Relaxed structures from a DFT study of these cases:
- tetraisopropoxohafnium adsorbed on a full inhibitor layer of acetic acid (bound by AcOH + OH* → C2H3O2* + H2O; 6.7 per nm²) on amorphous HfO2 with 6.7 OH per nm²
- the reaction [C2H3O2]* + Hf(OiPr)4 → OiPr* + [C2H3O2]Hf(OiPr)3* (Hf(OiPr)4 = tetraisopropoxohafnium) at a full inhibitor layer of acetic acid (bound by AcOH + OH* → C2H3O2* + H2O; 6.7 per nm²) on amorphous HfO2 with 6.7 OH per nm²
- tetraisopropoxohafnium adsorbed on a full inhibitor layer of acetic acid (bound by AcOH + OH* → C2H3O2* + H2O; 6.7 per nm²), less one molecule per cell, on amorphous HfO2 with 6.7 OH per nm²
- the reaction O-H* + Hf(OiPr)4 → O-Hf(OiPr)3* + iPrOH (Hf(OiPr)4 = tetraisopropoxohafnium) at a full inhibitor layer of acetic acid (bound by AcOH + OH* → C2H3O2* + H2O; 6.7 per nm²), less one molecule per cell, on amorphous HfO2 with 6.7 OH per nm²
- the reaction [C2H3O2]* + Hf(OiPr)4 → OiPr* + [C2H3O2]Hf(OiPr)3* (Hf(OiPr)4 = tetraisopropoxohafnium) at a full inhibitor layer of acetic acid (bound by AcOH + OH* → C2H3O2* + H2O; 6.7 per nm²), less one molecule per cell, on amorphous HfO2 with 6.7 OH per nm²

They can include metastable forms and reference structures, such as a clean host or a free molecule. Learned potentials proposed many of the starting structures, and made any amorphous part.

A slab (C26H56Hf29O74), relaxed in r2SCAN+rVV10 with the first 49 atoms held:
185
Lattice="11.0452 0 0 -0.3012 10.8186 0 0 0 35" pbc="T T F"
H 3.936 6.808 6
O 4.147 7.473 6.655
H 0.503 1.544 7.021
H 2.618 3.776 7.005
O 1.034 0.885 7.479
O 1.971 3.436 7.627
H 6.892 8.544 7.691
O 1.544 9.102 7.869
O 9.528 8.735 8.066
Hf 3.057 7.979 8.209
H 4.377 10.627 8.22
O 2.018 6.307 8.3
O 4.565 9.685 8.311
O 6.901 8.257 8.61
Hf -0.088 9.996 8.559
O 10.165 4.413 8.75
Hf 2.333 1.742 8.914
O 4.261 1.958 8.916
Hf 1.026 4.792 8.981
H 6.879 6.044 8.958
O 9.872 0.572 9.287
O 6.962 5.309 9.578
O 7.571 2.533 9.751
Hf 8.725 8.243 9.782
O 1.72 0.124 9.932
Hf 5.617 9.168 10.042
O 1.548 3.061 10.13
Hf 8.717 4.309 10.109
O 3.958 7.954 10.117
Hf 5.618 2.347 10.356
O 9.403 6.454 10.389
O 10.53 9.066 10.431
O 5.564 0.263 10.567
Hf 8.797 1.012 10.78
O 7.66 9.826 10.836
O 0.983 5.385 10.872
O 5.046 4.194 10.951
O 6.887 7.56 10.973
O 9.74 2.813 11.216
Hf 6.206 5.764 11.69
O 1.466 8.172 11.661
Hf 0.733 10.249 11.7
Hf -0.152 6.857 11.828
Hf 0.517 3.438 11.92
O 7.726 4.499 11.956
O 4.279 2.079 12.061
O 6.846 1.814 12.203
Hf 3.387 7.977 12.179
O 5.192 9.052 12.168
O 9.984 0.176 12.213
O 1.007 1.497 12.307
O 4.182 6.107 12.355
O 10.282 5.031 12.556
O 2.813 10.159 12.578
Hf 5.184 0.3 12.683
Hf 4.017 3.984 12.669
O 9.409 8.1 12.779
Hf 7.405 8.684 12.758
O 2.14 3.92 13.329
O 6.784 6.815 13.437
O 6.702 10.457 13.479
Hf 7.351 3.097 13.687
O 0.418 9.9 13.693
O 5.58 4.067 13.772
Hf 10.733 1.067 13.931
O 0.417 6.833 13.914
O 8.785 1.705 14.24
O 10.952 3.121 14.153
O 3.024 8.068 14.25
Hf 10.161 5.079 14.522
O 4.294 0.442 14.56
Hf 2.206 10.123 14.658
O 8.182 4.648 14.803
O 7.943 8.748 14.844
Hf 10.13 8.601 14.865
O 1.557 1.211 14.985
Hf 7.932 0.079 15.204
O 6.533 1.756 15.244
Hf 1.784 3.268 15.254
O 9.643 10.562 15.305
Hf 7.356 6.631 15.371
O 9.384 6.736 15.377
Hf 1.841 6.822 15.386
O 0.712 5.003 15.738
O 3.204 5.272 15.731
O 5.59 7.788 15.794
O 1.047 8.687 15.773
O 5.676 9.988 16.02
O 3.653 2.807 16.166
Hf 4.978 1.26 16.335
C 5.327 8.829 16.424
O 6.047 5.304 16.521
H 6.759 4.649 16.768
O 2.926 10.758 16.782
O 0.722 2.747 17.097
O 9.714 8.576 17.098
Hf 4.266 4.512 17.22
O 8.023 0.182 17.365
O 7.84 7.365 17.392
H 3.523 8.418 17.411
H 0.571 0.173 17.452
O 5.744 2.923 17.632
O 7.798 3.748 17.623
O 1.57 6.889 17.558
C 4.544 8.677 17.688
C 2.62 0.369 17.846
C 8.932 7.894 17.792
H 1.017 9.519 17.976
C 0.907 3.505 18.073
H 10.445 4.907 18.123
O 5.965 0.473 18.165
C 6.93 3.1 18.193
H 4.962 7.841 18.237
C 1.003 10.594 18.163
C 7.145 0.048 18.267
O 3.513 6.133 18.325
H 4.516 9.57 18.296
O 2.096 3.85 18.441
O 3.198 1.249 18.529
C 2.371 6.66 18.494
H 9.969 3.388 18.842
C 10.789 4.098 18.778
H 5.936 6.199 18.839
H 1.009 0.037 19.169
H 10.02 6.778 19.204
C 9.339 7.632 19.22
H 6.957 9.086 19.374
H 8.033 1.871 19.519
C 7.222 10.138 19.518
C 7.191 2.563 19.568
O 4.472 4.054 19.569
H 9.888 8.483 19.622
H 0.023 4.501 19.75
H 8.294 10.199 19.692
H 7.06 5.319 19.85
C 6.118 5.871 19.86
C 2.005 7.063 19.881
H 8.49 7.378 19.851
H 1.072 7.62 19.899
H 10.36 1.099 19.986
H 6.32 2.102 20.023
H 7.539 3.397 20.174
Hf 2.845 2.791 20.283
H 2.814 7.664 20.301
H 6.661 10.515 20.37
O 1.128 1.853 20.515
C 4.973 5.067 20.466
H 1.934 6.155 20.488
H 6.273 6.768 20.467
H 4.151 5.761 20.666
H 4.473 10.044 20.656
C 10.944 1.313 20.9
H 2.719 10.075 20.87
H 0.356 10.093 21.055
H 10.002 3.236 21.266
O 3.976 1.661 21.38
C 3.673 10.087 21.4
O 2.322 4.195 21.542
C 0.111 0.003 21.656
H 6.294 3.85 21.705
C 10.139 2.277 21.763
C 5.43 4.505 21.809
H 9.898 10.381 21.948
H 9.153 1.857 21.984
H 3.732 9.202 22.039
C 4.094 0.545 22.219
H 6.248 0.627 22.276
H 4.648 3.939 22.305
H 0.778 6.231 22.34
H 5.714 5.338 22.457
H 0.693 0.197 22.561
H 10.655 2.45 22.709
H 0.041 4.716 22.881
C 2.2 4.675 22.857
H 3.27 0.566 22.95
C 5.41 0.622 22.979
C 0.874 5.402 23.042
H 3.013 5.4 23.03
H 5.46 1.542 23.564
H 1.56 2.802 23.708
H 3.31 3.033 23.73
H 5.226 10.591 23.654
C 2.353 3.539 23.86
H 0.798 5.805 24.054
H 2.292 3.911 24.885

A slab (C26H56Hf29O74), relaxed in r2SCAN+rVV10 with the first 49 atoms held:
185
Lattice="11.0452 0 0 -0.3012 10.8186 0 0 0 35" pbc="T T F"
H 3.936 6.808 6
O 4.147 7.473 6.655
H 0.503 1.544 7.021
H 2.618 3.776 7.005
O 1.034 0.885 7.479
O 1.971 3.436 7.627
H 6.892 8.544 7.691
O 1.544 9.102 7.869
O 9.528 8.735 8.066
Hf 3.057 7.979 8.209
H 4.377 10.627 8.22
O 2.018 6.307 8.3
O 4.565 9.685 8.311
O 6.901 8.257 8.61
Hf -0.088 9.996 8.559
O 10.165 4.413 8.75
Hf 2.333 1.742 8.914
O 4.261 1.958 8.916
Hf 1.026 4.792 8.981
H 6.879 6.044 8.958
O 9.872 0.572 9.287
O 6.962 5.309 9.578
O 7.571 2.533 9.751
Hf 8.725 8.243 9.782
O 1.72 0.124 9.932
Hf 5.617 9.168 10.042
O 1.548 3.061 10.13
Hf 8.717 4.309 10.109
O 3.958 7.954 10.117
Hf 5.618 2.347 10.356
O 9.403 6.454 10.389
O 10.53 9.066 10.431
O 5.564 0.263 10.567
Hf 8.797 1.012 10.78
O 7.66 9.826 10.836
O 0.983 5.385 10.872
O 5.046 4.194 10.951
O 6.887 7.56 10.973
O 9.74 2.813 11.216
Hf 6.206 5.764 11.69
O 1.466 8.172 11.661
Hf 0.733 10.249 11.7
Hf -0.152 6.857 11.828
Hf 0.517 3.438 11.92
O 7.726 4.499 11.956
O 4.279 2.079 12.061
O 6.846 1.814 12.203
Hf 3.387 7.977 12.179
O 5.192 9.052 12.168
O 9.958 0.174 12.233
O 0.986 1.48 12.318
O 4.178 6.114 12.326
O 2.8 10.15 12.549
O 10.297 5.018 12.572
Hf 5.206 0.309 12.663
Hf 4.013 4.018 12.68
O 9.403 8.089 12.789
Hf 7.399 8.696 12.775
O 2.122 3.818 13.253
O 6.763 6.837 13.459
O 6.68 10.457 13.529
Hf 7.353 3.113 13.686
O 5.622 4.142 13.723
O 0.404 9.895 13.694
Hf 10.739 1.056 13.944
O 0.439 6.815 13.915
O 8.789 1.715 14.237
O -0.075 3.105 14.222
O 2.997 8.07 14.241
O 4.312 0.349 14.532
Hf 10.218 5.08 14.541
Hf 2.217 10.038 14.628
O 8.25 4.639 14.794
Hf 10.121 8.614 14.87
O 7.944 8.757 14.863
O 1.602 1.196 15.026
Hf 7.938 0.133 15.235
O 6.473 1.81 15.201
Hf 1.806 3.243 15.22
O 3.24 5.259 15.204
O 9.64 10.573 15.321
Hf 7.414 6.615 15.366
O 9.423 6.738 15.384
Hf 1.823 6.827 15.428
O 0.779 4.981 15.766
O 1.006 8.674 15.777
O 5.654 7.915 15.993
O 3.84 2.914 16.096
Hf 4.902 1.206 16.25
O 5.846 10.105 16.339
O 6.173 5.205 16.422
O 3.027 10.346 16.676
Hf 4.217 4.801 16.837
C 5.635 8.891 16.752
O 9.664 8.631 17.112
H 6.722 4.88 17.206
O 8.176 0.79 17.295
O 1.169 2.805 17.266
O 3.267 6.756 17.337
O 7.873 7.297 17.378
H 0.744 0.215 17.603
C 2.829 0.136 17.714
O 1.119 6.87 17.706
C 8.886 7.947 17.807
O 6.186 1.563 17.964
O 3.525 1.057 18.182
C 7.413 1.301 18.159
C 1.562 3.516 18.223
O 2.588 4.263 18.161
C 2.26 6.862 18.175
C 5.409 8.757 18.228
H 1.031 9.49 18.151
C 1.199 10.563 18.243
H 5.29 7.716 18.511
H 4.531 9.337 18.519
O 7.244 4.655 18.719
H 6.269 9.198 18.739
O 5.039 4.988 18.843
H 1.378 0.109 19.263
C 6.234 5.047 19.323
C 9.145 7.857 19.286
H -0.007 4.309 19.36
C 7.977 1.61 19.51
C 0.759 3.534 19.484
H 9.617 6.888 19.477
H 8.993 1.234 19.606
H 0.245 2.587 19.637
H 7.966 2.696 19.635
C 2.543 7.015 19.63
H 9.817 8.647 19.612
H 8.209 7.881 19.845
H 2.943 8.017 19.807
H 3.303 6.292 19.926
H 1.629 6.893 20.205
H 7.332 1.183 20.282
H 2.838 1.701 20.253
H 1.37 3.785 20.349
H 4.749 0.171 20.551
H 5.047 2.697 20.609
C 6.349 5.657 20.697
H 5.994 6.69 20.652
H 7.378 5.641 21.045
C 3.304 1.61 21.237
H 9.151 3.868 21.207
H 2.956 10.27 21.194
C 3.985 0.256 21.327
H 3.782 3.712 21.304
H 0.325 9.436 21.329
C 4.291 2.751 21.396
H 5.702 5.126 21.397
H 8.979 10.297 21.641
H -0.151 7.847 21.955
O 2.289 1.705 22.214
H 10.824 5.382 22.247
C 0.206 8.839 22.239
H 4.456 0.133 22.306
C 9.407 3.76 22.271
H 8.456 8.733 22.292
H 4.783 2.699 22.373
O 10.425 2.794 22.371
H 7.84 2.322 22.634
C 8.898 9.698 22.552
H 9.173 5.884 22.661
H 1.184 8.738 22.713
C 9.919 5.095 22.787
C 8.18 3.28 23.031
H 7.36 3.997 22.955
C 10.271 9.521 23.182
H 8.23 10.212 23.244
Hf 0.71 1.738 23.287
O -0.268 10.772 23.572
H 10.162 5.018 23.85
H 2.949 4.219 23.999
H 8.429 3.148 24.087
H 10.169 8.906 24.087
H 1.605 5.121 24.723
C 2.482 4.511 24.944
O 1.129 2.527 25.002
H 3.76 2.072 25.1
H 3.192 5.122 25.506
C 2.087 3.268 25.727
C 3.288 2.389 26.035
H 2.979 1.499 26.584
H 4.027 2.928 26.631
H 1.617 3.575 26.672

A slab (C26H56Hf29O74), relaxed in r2SCAN+rVV10 with the first 49 atoms held:
185
Lattice="11.0452 0 0 -0.3012 10.8186 0 0 0 35" pbc="T T F"
H 3.936 6.808 6
O 4.147 7.473 6.655
H 0.503 1.544 7.021
H 2.618 3.776 7.005
O 1.034 0.885 7.479
O 1.971 3.436 7.627
H 6.892 8.544 7.691
O 1.544 9.102 7.869
O 9.528 8.735 8.066
Hf 3.057 7.979 8.209
H 4.377 10.627 8.22
O 2.018 6.307 8.3
O 4.565 9.685 8.311
O 6.901 8.257 8.61
Hf -0.088 9.996 8.559
O 10.165 4.413 8.75
Hf 2.333 1.742 8.914
O 4.261 1.958 8.916
Hf 1.026 4.792 8.981
H 6.879 6.044 8.958
O 9.872 0.572 9.287
O 6.962 5.309 9.578
O 7.571 2.533 9.751
Hf 8.725 8.243 9.782
O 1.72 0.124 9.932
Hf 5.617 9.168 10.042
O 1.548 3.061 10.13
Hf 8.717 4.309 10.109
O 3.958 7.954 10.117
Hf 5.618 2.347 10.356
O 9.403 6.454 10.389
O 10.53 9.066 10.431
O 5.564 0.263 10.567
Hf 8.797 1.012 10.78
O 7.66 9.826 10.836
O 0.983 5.385 10.872
O 5.046 4.194 10.951
O 6.887 7.56 10.973
O 9.74 2.813 11.216
Hf 6.206 5.764 11.69
O 1.466 8.172 11.661
Hf 0.733 10.249 11.7
Hf -0.152 6.857 11.828
Hf 0.517 3.438 11.92
O 7.726 4.499 11.956
O 4.279 2.079 12.061
O 6.846 1.814 12.203
Hf 3.387 7.977 12.179
O 5.192 9.052 12.168
O 9.957 0.172 12.236
O 0.985 1.478 12.315
O 4.178 6.113 12.328
O 10.296 5.018 12.574
O 2.802 10.151 12.557
Hf 5.201 0.306 12.664
Hf 4.012 4.017 12.679
O 9.408 8.09 12.788
Hf 7.402 8.7 12.771
O 2.119 3.815 13.244
O 6.766 6.84 13.453
O 6.678 10.458 13.528
Hf 7.351 3.112 13.685
O 5.617 4.138 13.731
O 0.407 9.896 13.696
Hf 10.747 1.058 13.947
O 0.448 6.81 13.915
O 8.793 1.718 14.232
O -0.071 3.106 14.226
O 3.002 8.064 14.243
O 4.324 0.34 14.544
Hf 10.211 5.079 14.541
Hf 2.218 10.047 14.638
O 8.243 4.641 14.799
Hf 10.124 8.62 14.869
O 7.953 8.767 14.856
O 1.611 1.199 15.018
Hf 7.945 0.137 15.228
O 6.475 1.809 15.204
Hf 1.806 3.262 15.219
O 3.211 5.214 15.203
O 9.647 10.576 15.325
Hf 7.413 6.62 15.358
O 9.424 6.742 15.374
Hf 1.825 6.824 15.421
O 0.761 4.983 15.777
O 1.013 8.674 15.775
O 5.661 7.943 15.931
O 3.841 2.893 16.105
Hf 4.912 1.198 16.261
O 6.164 5.253 16.437
O 5.866 10.116 16.362
C 5.663 8.886 16.731
O 3.035 10.365 16.695
Hf 4.23 4.775 16.827
O 9.685 8.607 17.127
H 6.726 4.942 17.236
O 8.197 0.839 17.264
O 1.164 2.778 17.267
O 3.356 6.729 17.343
O 7.876 7.298 17.364
O 1.206 6.888 17.692
C 2.841 0.136 17.751
H 0.761 0.265 17.76
C 8.917 7.896 17.804
O 6.219 1.605 17.975
C 7.46 1.394 18.123
O 2.571 4.265 18.13
H 1.038 9.472 18.089
O 3.527 1.064 18.222
C 1.606 3.448 18.23
C 2.344 6.861 18.167
C 5.445 8.696 18.199
C 1.233 10.523 18.3
H 4.457 9.086 18.447
H 5.507 7.649 18.475
O 7.276 4.629 18.636
H 6.18 9.291 18.744
O 5.055 4.721 18.852
H 8.714 2.706 19.191
C 6.25 4.734 19.328
C 9.199 7.697 19.268
C 8.126 1.81 19.401
H 9.313 6.625 19.445
H 1.165 10.76 19.362
C 0.937 3.325 19.565
H 0.149 4.084 19.605
C 2.62 7.022 19.621
H 10.096 8.23 19.577
H 8.809 1.024 19.724
H 0.474 2.346 19.673
H 2.933 8.053 19.816
H 3.437 6.361 19.911
H 8.337 8.023 19.856
H 4.118 10.51 20.008
H 7.403 2.047 20.177
H 1.723 6.82 20.203
H 1.644 3.52 20.37
H 5.133 1.917 20.554
C 6.358 4.922 20.819
H 9.336 10.082 20.862
H 3.441 1.754 20.989
H 6.402 10.615 20.97
H 6.076 5.951 21.058
C 4.245 10.73 21.072
C 4.448 1.417 21.241
H 7.375 4.745 21.163
H 5.653 4.269 21.335
H 5.608 9.089 21.401
C 5.579 10.173 21.537
O 0.077 9.898 21.81
O 3.202 10.088 21.773
C 9.726 10.08 21.889
H 10.193 1.414 21.986
H 0.563 5.424 21.981
H 3.112 5.403 21.969
H 9.367 7.972 22.18
H 4.68 1.706 22.27
C 9.717 0.601 22.538
H 8.639 0.781 22.561
C 9.099 8.921 22.649
H 5.731 10.392 22.597
H 8.01 9.005 22.67
Hf 1.699 9.428 22.758
O 1.802 7.526 23.042
C 0.603 5.456 23.073
C 3.122 5.522 23.054
H 3.996 6.114 23.329
H 0.61 4.43 23.448
H 10.747 5.955 23.435
H 3.217 4.531 23.506
C 1.847 6.206 23.524
H 10.093 0.611 23.564
H 9.464 8.913 23.681
H 2.506 2.008 23.751
H 0.911 1.932 24.52
O 1.635 10.312 24.466
H 4.39 0.525 24.619
H 1.854 6.248 24.623
C 1.985 1.879 24.705
C 2.356 0.537 25.316
H 2.265 2.702 25.366
C 3.851 0.422 25.565
H 3.792 10.267 25.996
H 4.197 1.2 26.248
H 1.824 0.42 26.271

A slab (C14H28Hf28O70), relaxed in r2SCAN+rVV10 with the first 49 atoms held:
140
Lattice="11.0452 0 0 -0.3012 10.8186 0 0 0 30" pbc="T T F"
H 3.936 6.808 6
O 4.147 7.473 6.655
H 0.503 1.544 7.021
H 2.618 3.776 7.005
O 1.034 0.885 7.479
O 1.971 3.436 7.627
H 6.892 8.544 7.691
O 1.544 9.102 7.87
O 9.528 8.735 8.066
Hf 3.057 7.979 8.209
H 4.377 10.627 8.22
O 2.018 6.307 8.3
O 4.565 9.685 8.312
O 6.901 8.257 8.61
Hf -0.088 9.996 8.559
O 10.165 4.413 8.75
Hf 2.333 1.742 8.914
O 4.261 1.958 8.916
Hf 1.026 4.792 8.981
H 6.879 6.044 8.958
O 9.872 0.572 9.287
O 6.962 5.309 9.578
O 7.571 2.533 9.751
Hf 8.725 8.243 9.782
O 1.72 0.124 9.932
Hf 5.617 9.168 10.042
O 1.548 3.061 10.13
Hf 8.717 4.309 10.109
O 3.958 7.954 10.117
Hf 5.618 2.347 10.356
O 9.403 6.454 10.389
O 10.53 9.066 10.431
O 5.564 0.263 10.567
Hf 8.797 1.012 10.78
O 7.66 9.826 10.836
O 0.983 5.385 10.872
O 5.046 4.194 10.951
O 6.887 7.56 10.973
O 9.74 2.813 11.216
Hf 6.206 5.764 11.69
O 1.466 8.172 11.661
Hf 0.733 10.249 11.7
Hf -0.152 6.857 11.828
Hf 0.517 3.438 11.92
O 7.726 4.499 11.956
O 4.279 2.079 12.061
O 6.846 1.814 12.203
Hf 3.387 7.977 12.179
O 5.192 9.052 12.168
O 9.957 0.171 12.236
O 0.984 1.478 12.312
O 4.179 6.114 12.328
O 10.297 5.02 12.575
O 2.801 10.15 12.555
Hf 5.205 0.307 12.664
Hf 4.012 4.017 12.679
O 9.407 8.088 12.791
Hf 7.402 8.698 12.773
O 2.119 3.814 13.24
O 6.764 6.841 13.459
O 6.683 10.456 13.527
Hf 7.352 3.114 13.685
O 5.617 4.137 13.732
O 0.407 9.894 13.695
Hf 10.746 1.058 13.944
O 0.449 6.812 13.918
O 8.794 1.72 14.233
O -0.071 3.108 14.224
O 3.004 8.063 14.244
O 4.327 0.334 14.541
Hf 10.211 5.081 14.543
Hf 2.219 10.049 14.635
O 8.244 4.644 14.797
Hf 10.126 8.619 14.87
O 7.951 8.763 14.862
O 1.611 1.199 15.01
Hf 7.946 0.139 15.228
O 6.475 1.806 15.198
Hf 1.807 3.261 15.216
O 3.211 5.211 15.194
O 9.647 10.576 15.322
Hf 7.416 6.627 15.365
O 9.427 6.743 15.383
Hf 1.827 6.825 15.421
O 0.763 4.985 15.778
O 1.014 8.673 15.778
O 5.662 7.938 15.973
O 3.838 2.882 16.101
Hf 4.915 1.194 16.262
O 6.171 5.253 16.434
O 5.865 10.118 16.355
O 3.032 10.379 16.687
Hf 4.239 4.765 16.813
C 5.657 8.897 16.75
O 9.68 8.626 17.123
H 6.736 4.916 17.224
O 8.201 0.812 17.276
O 1.153 2.766 17.254
O 3.373 6.708 17.357
O 7.881 7.302 17.384
H 0.764 0.226 17.662
O 1.223 6.887 17.701
C 2.848 0.133 17.758
C 8.901 7.94 17.814
O 6.218 1.588 17.96
C 7.444 1.329 18.142
O 2.559 4.262 18.1
H 1.048 9.471 18.116
C 1.585 3.458 18.207
C 2.359 6.824 18.179
C 5.435 8.745 18.225
O 3.55 1.028 18.26
C 1.219 10.536 18.271
H 5.433 7.7 18.516
H 4.487 9.216 18.489
O 7.284 4.531 18.601
H 6.222 9.293 18.747
O 5.062 4.63 18.822
H 1.406 0.023 19.309
C 6.257 4.58 19.298
C 9.152 7.832 19.296
H 8.627 2.558 19.375
C 8.052 1.636 19.478
C 0.891 3.383 19.531
H 9.325 6.78 19.532
H 0.361 2.439 19.634
H 0.156 4.194 19.557
C 2.631 6.922 19.641
H 10.011 8.429 19.59
H 8.734 0.835 19.761
H 8.262 8.14 19.849
H 3.395 6.194 19.915
H 3.015 7.921 19.863
H 7.283 1.786 20.232
H 1.714 6.763 20.203
H 1.598 3.533 20.344
C 6.358 4.607 20.8
H 7.378 4.421 21.128
H 6.042 5.593 21.15
H 5.674 3.877 21.231
